| compound | symmetry | case | functional | remark | electron effective mass m* [mₑ] |
|---|---|---|---|---|---|
| LiCuGa2O4 | P-6m2 | - | DFT-HSE06 | - | 0.38 |
| Be2ZnSe2Te | I-4m2 | - | DFT-HSE06 | - | 0.38 |
| GeSi4C5 | P3m1 | - | GFN1-xTB (tight binding) | - | 0.70 |
| potassium azide | P4/mmm | - | DFT-PBEsol | - | 0.69 |
| Cs2CdS2 | Ibam | - | MS1 | - | 0.33 |
| NaHSe | C2 | - | DFT-r2SCAN | - | 0.39 |
| SrZrP2O8 | P-3m1 | - | DFT (LDA) | - | 0.71 |
| CaAlGaSe4 | Ama2 | - | DFT-HSE06 | - | 0.42 |
| Ca2TaNbO7 | Cm | - | HLE16 | doubtful | 3.02 |
| Cu3TaS2Te2 | Cmm2 | - | DFT-PBEsol | - | 0.93 |
| NaMoGa2F6 | Fm-3m | - | DFT-PBEsol | - | 0.51 |
| Ag2MgSiO4 | C2/m | - | DFT-r2SCAN | - | 0.42 |
| PbSb2O6-type calcium metaantimonate | - | (0001) in-plane biaxial strain of -1.5% | mBJ | - | 0.59 |
| Ga5SbAs4 | I-4m2 | - | HISS | - | 0.08 |
| Cd3Hg2STe4 | Imm2 | - | DFT-r2SCAN | doubtful: the gap is so narrow that the bands may be inverted | 0.04 |
| barium diphosphate | C2/m | - | DFT-HSE06 | - | 0.53 |
| YSc3GaN5 | R3m | - | DFT-r2SCAN | - | 0.33 |
| Zn4SSe2Te | P3m1 | - | DFT (LDA) | - | 0.11 |
| GaAl3BAs5 | R3m | - | r2SCAN+D3(BJ)-ATM | - | 0.12 |
| Lu3InC6N12 | R3 | - | r2SCAN+SOC | doubtful | 1.92 |
| SrCa3Mg2Se6 | C2 | - | DFT-PBEsol | doubtful | 0.39 |
| Al3GaP2Sb2 | Pm | - | DFT-PBEsol | doubtful | 0.29 |
| half-Heusler HfPtGe | - | - | DFT-PBEsol | - | 1.01 |
| RbAlSi | P63/mmc | - | PBEsol+SOC | doubtful: the gap is so narrow that the bands may be inverted | 0.23 |